Q: What does MS1 give for TlSe-type GaInTe2?
A: The cell volume per atom is 30 Å3/atom.